| crystal | space group | case | functional | remark | result |
|---|---|---|---|---|---|
| alpha-alumina | R-3c | cobalt at an interstitial site (Co_i), spin-polarized, total moment 0 μB at charge state +3 and 1 μB at charge state +2, not the lowest-energy structure but a metastable one at charge state +2 | DD-r2SCAN | a lower electronic state was found | (3+/2+) level relative to the valence band maximum 2.89 eV; (3+/2+) level's depth below the conduction band minimum 7.25 eV |
| *BH2 → *BH + *H over W(110) | - | - | harmonic transition-state theory on r2SCAN+rVV10//rev-vdW-DF2 | the same calculation in rev-vdW-DF2 missed its lab check on barriers | log10 of the forward rate coefficient in s⁻¹ at 200 °C 9.6; log10 of the forward rate coefficient in s⁻¹ at 300 °C 10.2; log10 of the forward rate coefficient in s⁻¹ at 400 °C 10.6; log10(k_rev/s⁻¹) at 300 °C, per site at unit coverages 9.2 |
| the gas-phase dissociation WO2(OH)⁻ → WO(OH) + O⁻ | - | - | ωB97M-V//ωB97X-D3(BJ) | not checked against measurements | D(0 K) 7.85 eV |
| N incorporated in place of trivalent Si (bonded to three Si) near the interface of the Al2O3/Si(001) stack | - | 0.6 Å deep in Si, interface 2, bottom Si(001)/Al2O3 interface | r2SCAN | one site in one model; not checked against measurements | passivation reaction energy (negative if exothermic) exchanging atoms with N2 molecules and Si (Fermi level at mid-gap of Si) -0.98 eV |
| an isolated pair of neutral H and Na atoms | - | lowest electronic state found, relative to the separate atoms | scalar-relativistic CCSD(T) | not checked against measurements | pair interaction energy at an interatomic distance of 0.05 Å 2338.1 eV; pair interaction energy at an interatomic distance of 0.07 Å 1510.1 eV; pair interaction energy at an interatomic distance of 0.1 Å 919.4 eV; pair interaction energy at an interatomic distance of 0.125 Å 656.4 eV; pair interaction energy at an interatomic distance of 0.15 Å 487.5 eV; pair interaction energy at an interatomic distance of 0.2 Å 288.7 eV |
| HCOOH on the (0001) surface of cobalt | - | - | r2SCAN+rVV10//rev-vdW-DF2 | the same calculation in rev-vdW-DF2 missed its lab check on binding energies | ΔG of adsorption at 200 °C and a pressure of 10 Pa, harmonic adsorbate model 0.40 eV; ΔG of adsorption at 300 °C and a pressure of 10 Pa, harmonic adsorbate model 0.64 eV; ΔG of adsorption at 400 °C and a pressure of 10 Pa, harmonic adsorbate model 0.88 eV |
| a bilayer of WSSe (Se-W-S from the bottom) on WSSe (S-W-Se from the bottom) in AbA BaB stacking | - | sites lettered from the bottom, anions in capitals | optB86b-vdW | not checked against measurements; sensitive to the choice of valence shells | vertical separation between the closest atomic planes of neighboring layers 3.212 Å |
| boron nitride (BN) | F-43m | shear plane (111), shear direction [11-2], remaining stresses zero | r2SCAN | - | Cauchy shear stress at 21% shear strain 55.1 GPa; Cauchy shear stress at 24.5% shear strain 60.2 GPa; Cauchy shear stress at 28% shear strain 64.3 GPa; Cauchy shear stress at 30.6% shear strain 66.9 GPa; Cauchy shear stress at 31.5% shear strain 67.1 GPa; Cauchy shear stress at 32.4% shear strain 66.3 GPa |
| 4H-silicon carbide | - | hydrogen at an interstitial site (H_i), 4H structure, charge state -1, electron-phonon scattering not included, defect density 1e20 cm^-3 | PBEsol (partly with r2SCAN force constants) + T-matrix and Boltzmann transport | the same calculation in r2SCAN missed its lab check on dopants that give free carriers; the defect's scattering is probably a little low | mean defect-induced phonon scattering rate at 2 THz 0.13 ns⁻¹; mean defect-induced phonon scattering rate at 3 THz 0.72 ns⁻¹; mean defect-induced phonon scattering rate at 4 THz 2.7 ns⁻¹; mean defect-induced phonon scattering rate at 6 THz 47 ns⁻¹; mean defect-induced phonon scattering rate at 8 THz 110 ns⁻¹; mean defect-induced phonon scattering rate at 12 THz 32 ns⁻¹ |
| reaction cyclo[CH2CH2CH2CH2CH2CH2]* → cyclo[CH2CH2CH2CH2CH2CH]* + H* on Si-terminated hexagonal MoSi2(10-11) | - | - | RPBE//rev-vdW-DF2 | - | transition-state energy relative to the gas-phase reactant 2.08 eV |
| HCOOH adsorbed on bare Ge(100), with buckled dimers (p(2×2)) | - | coverage 0.78 per nm², intact | r2SCAN+rVV10 | - | shortest bond from adsorbate O to surface Ge 2.09 Å; largest-magnitude change in C-O bond length on adsorption (signed) -0.052 Å; largest-magnitude change in O-H bond length on adsorption (signed) 0.040 Å; largest-magnitude change in C-H bond length on adsorption (signed) 0.002 Å |
| a-InGaO (In:Ga = 2:1) | - | O atom (bonded to 2 In and 1 Ga at 1.89 to 2.16 Å), quenched structure 2, no defects | r2SCAN with semicore states | such values missed their lab check; a learned potential made the glass | C_Q (e²qQ/h) of ¹⁷O 4.96 MHz |
| an O vacancy in amorphous In-Ga-Zn oxide (In:Ga:Zn = 2:3:1) | - | 174-atom sample no. 5 | HSE06 + transition-state theory with r2SCAN prefactors | a learned potential made the glass; not checked against measurements | common logarithm of the defect's diffusion coefficient in cm² s⁻¹, charge state +2, 100 °C -20.9; common logarithm of the defect's diffusion coefficient in cm² s⁻¹, charge state +2, 200 °C -16.9; common logarithm of the defect's diffusion coefficient in cm² s⁻¹, charge state +2, 300 °C -14.3; common logarithm of the defect's diffusion coefficient in cm² s⁻¹, charge state +2, 400 °C -12.5 |
| Pca2₁ Hf0.5Zr0.5O2 with 18.8% Fe on cation sites, compensated by vacancies on 4.69% of O sites | - | relaxed lattice parameters and positions (zero stress), one Hf13Zr13Fe6O61 SQS, no configurational averaging | r2SCAN | not checked against measurements | lattice parameter a 5.222 Å; cell length b 5.025 Å; c-axis lattice parameter 5.060 Å |
| amorphous Ga-Zn oxide (Ga:Zn = 1:2) | - | Ga atom (neighbours O at 1.85, 1.93, 1.97 and 1.99 Å; H at 1.95 Å; nearest metal Zn at 2.90 Å; 1.95 Å from the defect) at interstitial H (charge 0; as H on metal; nearest metals Zn at 1.7 Å, Ga at 1.9 Å, Ga at 2.7 Å, Zn at 2.9 Å and Ga at 2.9 Å) | LAK on r2SCAN geometries | a learned potential made the glass; the structure isn't a minimum in HSE06; this form is never the stable one in HSE06 | s-projected atomic spin population (PAW sphere) -0.006 electrons; p component of the local spin magnetization in the PAW sphere -0.005 electrons; d contribution to the atomic spin moment inside the PAW sphere 0.011 electrons |
| gaseous SiEtF3 | - | name: ethyltrifluorosilane | r2SCAN-D4//ωB97X-D3(BJ) | not checked against measurements | vertical ionisation energy (VIE) 11.54 eV; AIE 10.47 eV |